Crystal & Symmetry & Case & Theory & Remark & Result \\
\hline
MFM capacitor at V = 0 (film: Pca21 Hf$_{0.5}$Zr$_{0.5}$O$_2$ (001), both electrodes: Mo (110)) & - & 8 cation planes thick, ordered alloy, bcc Mo strained to fit the film, abrupt single-domain model, polarization counted from cubic fluorite, with Mg in place of all the outermost cations and 1 O removed for each outermost cation at its top interface, polarized toward the top interface, at the interface that the polarization points toward & r2SCAN+rVV10 & not checked against measurements; the film became distorted at an interface; the film reconstructed here & d(outermost film cations–first electrode plane) 2.79 Å; Δz$_{buckling}$ (first electrode layer) 0.17 Å; net Bader charge on the half of the electrode adjacent to the interface -2.90 e/nm² \\
monoclinic ZrO$_2$ & - & substitutional As impurity at the O site (As$_\text{O}$), O site, CN = 3 (Zr), d$_{avg}$ = 2.09 Å, M = 1 μB (q = +2), 0 μB (q = +1) & HSE06 + one-dimensional multiphonon theory & it has rearranged away from the named sites; one charge is never the lowest (negative U); other routes probably dominate; depends on where the coupling is taken; such values missed their lab check badly, and real capture can be far faster & direct multiphonon electron capture cross-section at 300 K, charge state +2 1.4e-22 cm²; direct multiphonon electron capture cross-section at 150 K, charge state +2 8.6e-23 cm²; direct multiphonon electron capture cross-section at 450 K, charge state +2 5.1e-22 cm²; direct multiphonon electron capture coefficient at 300 K for the defect in charge state +2 9.7e-16 cm³/s; activation energy of the electron capture cross-section near 300 K, charge state +2 0.06 eV \\
low quartz (SiO$_2$) & - & substitutional Os impurity at the Si site (Os$_\text{Si}$), charge -1, spin 3/2, about C2 symmetry, nucleus: Si with 4 O at 1.60 to 1.62 Å, 3.03 Å from the atom with the most spin, mean of 2 alike & PBEsol on HSE06 geometries & - & spin density integrated over the atom's Voronoi cell 0.011 electrons \\
orthorhombic Sb$_2$Se$_3$ & Pnma & B interstitial defect (B$_\text{i}$) & HSE06 & - & distance between B and its nearest neighbor Se in the +3 charge state 2.04 Å; distance between B and its nearest neighbor Se in the +1 charge state 2.03 Å; distance between B and its nearest neighbor Se in the -1 charge state 2.03 Å \\
gaseous CHFClBr & - & name: bromochlorofluoromethane & G0W0@ωB97X-D3(BJ)//ωB97X-D3(BJ) & not checked against measurements & vertical ionization energy from occupied level 9 (counted from the HOMO, degenerate levels as one) 22.2 eV; vertical ionization energy from occupied level 10 (counted from the HOMO, degenerate levels as one) 25.6 eV; vertical ionization energy from occupied level 11 (counted from the HOMO, degenerate levels as one) 27.7 eV; vertical ionization energy from occupied level 12 (counted from the HOMO, degenerate levels as one) 39.1 eV \\
WSe$_2$ & - & Se knock-on, 2H phase, one run with a 51.4 eV PKA bonded to 3 W atoms, 150-atom cell at 0 K, r2SCAN+rVV10 lattice constants, PKA launched ~3° off [10$\bar{1}$0] and 65° from the vector to a bonded neighbour, aimed 1.5 Å wide of the W atom 3.9 Å in front & RPBE on r2SCAN geometries & not checked against measurements & trajectory's peak potential energy above that of the defect-free crystal 38.38 eV \\
zinc-blende GaP & F-43m & Hf on Ga's site, net spin 1 μB at charge 0 and 2 μB at charge -1 & DD-r2SCAN & such values missed their lab check & Franck–Condon energy E$_{FC}$ in final charge state 0, from the ground-state geometry of initial charge state -1 0.07 eV; electron–phonon coupling strength (Huang–Rhys factor) in charge state 0, from the geometry of charge state -1 3.0; effective mode energy in charge state 0, one-dimensional 0/-1 configuration coordinate 19 meV; Franck–Condon energy E$_{FC}$ in final charge state -1, from the ground-state geometry of initial charge state 0 0.07 eV; electron–phonon coupling strength (Huang–Rhys factor) in charge state -1, from the geometry of charge state 0 2.9; effective mode energy in charge state -1, one-dimensional 0/-1 configuration coordinate 19 meV \\
GaAlSb2 & P-4m2 & Y on Al's site, an ordered alloy & DD-RSH-CAM & - & sole stable charge state 0.00 e \\
NbSi$_2$ & P6$_2$22 & substitutional Be impurity at the Si site (Be$_\text{Si}$) & PBEsol on r2SCAN geometries & not checked against measurements & heat of solution of beryllium (references: bulk Be and bulk Si) 0.97 eV \\
MgZnSe$_2$ & P$\bar{4}$m2 & substitutional Sb impurity at the Zn site (Sb$_\text{Zn}$), alloy with ordered site occupancies & r2SCAN+rVV10 with HSE06 band edges & - & highest stable defect charge state 2 e; lowest stable charge state -1 e \\
Ru(acac)2(CO)$_2$* → Ru(CH$_3$C(O)CHC(CH$_2$)O)(acac)(CO)$_2$* + H* on Al-modified Ru(10$\bar{1}$5) (Al coverage 5.9 nm⁻²) & - & 1.69 nm² cell, acac: acetylacetonate & harmonic transition-state theory on optB88-vdW//rev-vdW-DF2 & the same calculation in rev-vdW-DF2 missed its lab check on clean surfaces' barriers; may be too fast, as any rise to the separated fragments isn't counted & log10 of the forward rate coefficient in s⁻¹ at 200 °C 6.8; log10 of the forward rate coefficient in s⁻¹ at 300 °C 7.8; log10 of the forward rate coefficient in s⁻¹ at 400 °C 8.5; log₁₀ of the surface reaction probability per collision from the gas phase at 300 °C 0.0 \\
InGaZnO$_4$ & - & O knock-on, Ga/Zn-ordered layered cell with b shortest and c longest, coordinated by 2 Ga and 2 Zn, 182-atom cell at 0 K, launched roughly opposite one of its bonds (≈3° off), 62° off the closest bond direction, 102° to c, missing the O atom 4.2 Å downrange by 1.0 Å, one MD trajectory at 15.7 eV recoil energy & r2SCAN molecular dynamics & may be off, as a trajectory didn't conserve energy well & PKA displacement at t = 2.45 fs 0.33 Å; PKA displacement at t = 4.09 fs 0.55 Å; PKA displacement at t = 5.75 fs 0.77 Å; PKA displacement at t = 8.34 fs 1.09 Å; PKA displacement at t = 12.9 fs 1.62 Å; PKA displacement at t = 18.87 fs 2.24 Å \\
Nb-substituted perovskite KTaO$_3$ (4 Nb on Ta sites per 8 formula units) & - & Cc (No. 9), one stress-free SQS cell, pseudocubic setting with a ≤ b ≤ c & PBEsol & the same calculation in PBEsol on the r2SCAN+rVV10 structure missed its lab check & electronic dielectric constant along a 5.58; high-frequency dielectric constant along b 5.58; cc component of the high-frequency dielectric tensor ε$_∞$ 5.58 \\
amorphous Ga-Zn mixed oxide with a molar Ga-to-Zn ratio of 1:2 & - & O atom (neighbours Zn at 1.92 Å (which has 3 O), Zn at 1.98 Å (4 O), Zn at 1.99 Å (4 O), Zn at 2.04 Å (4 O)), sample 7, generated by quenching, no defect introduced, smeared by 1 eV, energy axis anchored to the peak position measured for ZnO & r2SCAN with half a core hole & not checked against measurements; a learned potential made the glass & O K-edge absorption cross section at the 1st of 2 peaks 1.44 Mb; σ$_{peak}$ (O K-edge, 2nd of 2 peaks) 0.66 Mb \\
Al(acac)(CH3)2 adsorbed on Al/Cu-terminated η2-CuAl(001) (axes b < c < a) & - & acac: acetylacetonate & rev-vdW-DF2 & - & shortest adsorbate-to-substrate O–Al bond distance 1.88 Å; shortest adsorbate-to-substrate C–Al bond distance 2.12 Å; intra-adsorbate Al–C bond length 1.97 Å; maximum C–C bond distance in the adsorbate 1.52 Å; longest aluminum-oxygen bond length in the adsorbate 1.89 Å; longest carbon-oxygen bond length in the adsorbate 1.49 Å \\
w-AlN & - & O–Ti complex (O$_\text{N}$–Ti$_\text{Al}$), charge +1, spin 1/2, about Cs symmetry, nucleus: Ti with 3 N at 1.94 to 2.07 Å and 1 O at 2.10 Å, part of the defect and with the most spin & DD-PBE0 on HSE06 geometries & transition-metal guests' couplings missed their lab check; much of the isotropic part may be the PAW potential's error; the orbital term is left out, and may be large & isotropic hyperfine parameter a for ⁴⁷Ti 39.8 MHz \\
Nb & Im$\bar{3}$m & shear plane (112), shear direction [11$\bar{1}$], remaining stresses zero & RPBE & - & true shear stress τ at γ = 21% 8.18 GPa; true shear stress τ at γ = 24.5% 9.59 GPa; true shear stress τ at γ = 28% 10.9 GPa \\
WC & P$\bar{6}$m2 & vacancy-mediated Be diffusion, C-substitutional, in a pair with V_C, rich limits at Δμ$_i$ = 0 or zero vacancy formation energy, whichever is reached first, without other compounds & RPBE on r2SCAN geometries & the same calculation in r2SCAN missed its lab check; diffusion in real samples may be far faster & activation energy for diffusion including vacancy formation in the tungsten-rich limit 4.58 eV; activation energy for diffusion including vacancy formation in the carbon-rich limit 4.99 eV \\
anatase TiO$_2$ & - & substitutional Fe impurity at the Ti site (Fe$_\text{Ti}$), total magnetic moment 5 μB for q = -1 and 4 μB for q = -2 & HISS & the host also self-traps holes; such values missed their lab check & emission FWHM at 0 K for hole capture in charge state -2 0.62 eV \\
Mo & Im$\bar{3}$m & freestanding 2.9 nm thick membrane with (110) surface orientation, made, 13 atomic layers thick, top surface covered by an ordered fluorine overlayer at 7.1 atoms nm⁻² & r2SCAN & this method missed its lab check on elements' work functions & work function Φ averaged over both faces 4.87 eV \\
V_O defect in the vicinity of the interface between a-Al$_2$O$_3$ and the (11$\bar{2}$0) surface of ZnO & - & interface 2, depth 4.2 Å into a-Al$_2$O$_3$, 3 aluminum neighbors & HSE06 & one site in one model; shallow levels aren't counted; a lower structure may be missing & thermodynamically stable charge state for all Fermi levels in the ZnO gap 2 e \\
third transition state in the aqueous cleavage of the Si-O bond of Si(CH3)2(OH)-OSi(OH)3 (a cluster model of a low-k organosilicate) by H2PO4⁻ & - & 3 further explicit waters, etchant at 1 mol/L, associative path; at this point: Si-O breaks and 2 H transfers & ωB97M-V/SMD//B3LYP-D4 & - & Si-O WBO (bond to leaving group) 0.32; IAO partial charge of the central Si 1.66 e; leaving O atom charge (IAO) -1.01 e \\
a-Al$_2$O$_3$ with OH (reconstructed) + 5.4 HCl nm⁻² & - & recoil ejection of AlCl3 from the surface, kick along the outward normal to the group AlCl3 as a whole, which has 1 Al-O bond to the surface and whose Al lies 1.57 Å below the highest atom, 1.11 nm² cell at 0 K & r2SCAN & not checked against measurements; a learned potential made the glass & ΔE for removal of neutral AlCl$_3$ to infinity (all atoms frozen) 4.45 eV \\
β-Si$_3$N$_4$ & P6$_3$/m & substitutional Rh impurity at the Si site (Rh$_\text{Si}$), charge -1, spin 1, about C1 symmetry, nucleus: Rh with 4 N at 1.91 to 2.05 Å, part of the defect and with the most spin & HSE06 & - & spin density integrated over the atom's Voronoi cell 1.266 electrons; s-projected spin magnetization within the atom's PAW sphere 0.003 electrons; integrated p spin density inside the atomic PAW sphere 0.055 electrons; integrated d spin density inside the atomic PAW sphere 1.134 electrons \\